DFT results

When a near-interface Si dangling bond with two Si and one O back-bonds at SiO<sub>2</sub> on Si-strained Si<sub>0.75</sub>Ge<sub>0.25</sub>(001) (0.7 Å into the Si0.75Ge0.25 from interface 2, total charge +1, reaction: Si-H → bare Si + H in a nearby bond) is calculated with r²SCAN (remark: one path at one site in one model; the same calculation in HSE06 missed its lab check), the energy of the transition state relative to the neutral passivated site alone and a hole at the valence edge of Si0.75Ge0.25 is 2.66 eV and the energy of the final state relative to the neutral passivated site alone and a hole at the valence edge of Si0.75Ge0.25 is 1.95 eV.